{"formula": "Mg2ZnIn", "sg": "Pmmm", "xc": "DFT (r2SCAN)", "position of the reflectivity dip [nm]": 670, "reflectance at the local minimum of the reflection spectrum [%]": 71}
{"formula": "Ti4In2BN", "sg": "P-3m1", "xc": "DFT (r2SCAN)", "average QTAIM charge of Ti [e]": 1.40, "average QTAIM charge of In [e]": -0.83, "average QTAIM charge of B [e]": -1.97, "average QTAIM charge of N [e]": -1.98}
{"formula": "AmNbO4", "sg": "P2/c", "xc": "DFT (r2SCAN)", "formation energy per atom [eV per atom]": -3.18}
{"formula": "La3Ni2RhPt6", "sg": "R-3m", "xc": "DFT (r2SCAN)", "cell volume per atom [Å^3/atom]": 18.3}
{"formula": "Ca2CuWO6", "sg": "P21/c", "xc": "DFT (r2SCAN)", "n-type DOS effective mass [m_0]": 1.4, "N_c at 300 K [cm^-3]": 4.1e+19, "CB1–CB2 separation within the CBM spin channel [eV]": 0.18, "hole effective mass m_p* [m_0]": 1.2, "hole DOS effective mass [m_0]": 4.1, "effective density of states in the valence band at 300 K [cm^-3]": 2.1e+20}
{"formula": "Ba4RhI5", "sg": "C2/m", "xc": "r2SCAN+rVV10", "theoretical lowest direct energy gap with spin–orbit effects [eV]": 1.37}
{"formula": "Rb4NpPu3Te8", "sg": "R-3m", "xc": "r2SCAN+rVV10", "theoretical E_gap [eV]": 0.64}
{"formula": "Cs3HgH5", "sg": "I4/mcm", "xc": "DFT (r2SCAN)", "ab-plane hole mass [m_0]": 0.98, "c-axis hole effective mass [m_0]": 0.84}